First-principles data

| compound | space group | theory | result |
|---|---|---|---|
| Ca2CuLiSb4 | Pm, no. 6 | r²SCAN+rVV10, from the optical spectrum | intraband plasma frequency 3.52 eV |
| Au3NbTe4 | Fmm2, no. 42 | HSE06 | computed direct band gap 1.33 eV |
| AlBiCl6 | P-31c, no. 163 | an optimally tuned hybrid (PBE-based, with a spin-orbit correction) | computed difference between the minimum direct gap and the fundamental gap with the optimally tuned hybrid functional 0.08 eV |
| NaNiTe | P4/nmm, no. 129 | r²SCAN+rVV10 | computed electronic band gap 0.00 eV |
| H3I3OPb | R-3, no. 148 | r²SCAN | E_form -0.70 eV/atom |
| BaHfS2Se | Pnma, no. 62 | r²SCAN | volume 25.7 Å³/atom |
| BeO4W | I41/amd, no. 141 | r²SCAN | magnetization M 0.00 μB/atom |
| AsTb | Fm-3m, no. 225 | r²SCAN with spin-orbit coupling | n-type conductivity mass at 300 K and a doping level of 10²⁰ cm⁻³ 0.20 m0; hole conductivity effective mass m*c (p = 10²⁰ cm⁻³, T = 300 K) 0.29 m0 |
| C5Ta4Ti | I4/mmm, no. 139 | r²SCAN | flat-surface solar absorptance 36 %; plasmonic quality factor −ε1/ε2 at 633 nm 0.50; power reflection coefficient at 633 nm 53 %; polarised reflectance contrast ΔR at 633 nm 5 points; plasma frequency anisotropy ωp,mid/ωp,max along the principal axes 1; visible light transmittance of a film 10 nm thick 48 % |
| Ba2Li7Pd | R3m, no. 160 | r²SCAN | volume 28.0 Å³/atom |
| LaO6SbTi | P312, no. 149 | r²SCAN | crystallographic density Dx 5.48 g/cm3; energy above the convex hull of competing phases 8 meV per atom; cohesive energy of the solid 5.98 eV/atom |
| CaCl2O4 | C2, no. 5 | HSE06, on the structure from r²SCAN | ε∞ (HSE06) 2.53 |
| LaO6SbSr2 | P21/c, no. 14 | r²SCAN | volume 15.1 Å³/atom |
| In4K | I4/mmm, no. 139 | r²SCAN | volume 30.0 Å³/atom |
| AgBiKNa | P4/nmm, no. 129 | r²SCAN+rVV10 | crystallographic density Dx 5.89 g/cm3; energy above the convex hull of competing phases 141 meV per atom; cohesive energy of the solid 2.19 eV/atom; N(EF) 0.01 per eV per atom |
| H4Li3Rh | Pmmm, no. 47 | r²SCAN | magnetization M 0.00 μB/atom |